Relaxed structures from a DFT study of a free-standing (001) film of 6 cation layers cut from polar orthorhombic (Pca21) ZrO2; polar axis c, at +1.5% biaxial strain, bare, faces named by its polarization as cut

They can include metastable forms, forms that only their symmetry keeps from distorting, and reference structures, such as a clean host or a free molecule. Many lattices were held, and may come from another functional. Learned potentials proposed many of the starting structures, and made any amorphous part.

A film (24 O and 12 Zr atoms), relaxed in r2SCAN+rVV10:
36
Lattice="5.1382 0 0 0 5.3522 0 0 0 29.1" pbc="T T F"
O 3.678 3.749 6.986
O 0.841 0.992 7.376
Zr 2.457 5.036 7.893
Zr 4.823 2.438 8.123
O 1.207 3.688 8.595
O 3.24 1.303 9.018
O 3.563 4.101 9.552
O 0.382 1.772 10.114
Zr 2.081 2.921 10.463
Zr 4.35 0.249 10.808
O 0.891 4.44 11.162
O 2.774 1.364 11.755
O 3.206 3.951 12.107
O 5.077 0.886 12.752
Zr 1.663 5.106 13.056
Zr 3.907 2.435 13.439
O 0.486 3.559 13.739
O 2.344 1.296 14.396
O 2.794 4.059 14.703
O 4.652 1.796 15.361
Zr 1.231 2.92 15.661
Zr 3.476 0.249 16.044
O 0.061 4.469 16.347
O 1.932 1.404 16.993
O 2.364 3.991 17.345
O 4.247 0.915 17.938
Zr 0.788 5.107 18.292
Zr 3.057 2.434 18.637
O 4.756 3.583 18.986
O 1.575 1.255 19.548
O 1.898 4.053 20.082
O 3.93 1.668 20.506
Zr 0.315 2.918 20.977
Zr 2.681 0.32 21.207
O 4.297 4.364 21.724
O 1.46 1.607 22.114

A film (24 O and 12 Zr atoms), relaxed in r2SCAN+rVV10:
36
Lattice="5.1382 0 0 0 5.3522 0 0 0 29.1" pbc="T T F"
O 2.375 5.306 6.982
O 4.89 2.427 7.235
Zr 3.6 4.009 7.854
Zr 1.069 1.187 8.058
O 2.34 2.676 8.601
O 5.123 4.897 8.952
O 2.62 5.09 9.571
O 0.274 1.931 9.947
Zr 1.504 3.568 10.435
Zr 4.085 0.618 10.77
O 2.843 2.253 11.224
O 5.135 4.341 11.7
O 2.538 4.672 12.136
O 4.856 1.414 12.607
Zr 3.624 3.081 13.042
Zr 1.057 0.098 13.431
O 2.279 1.765 13.85
O 5.119 3.836 14.357
O 2.573 4.193 14.743
O 0.275 0.912 15.25
Zr 1.497 2.579 15.669
Zr 4.068 4.948 16.058
O 2.837 1.262 16.493
O 0.016 3.357 16.964
O 2.557 3.688 17.4
O 4.85 0.424 17.876
Zr 3.608 2.058 18.33
Zr 1.051 4.46 18.665
O 2.281 0.745 19.153
O 5.074 2.939 19.529
O 2.571 3.131 20.149
O 0.216 5.351 20.499
Zr 1.488 1.488 21.042
Zr 4.095 4.018 21.246
O 2.805 0.248 21.865
O 0.181 2.721 22.118
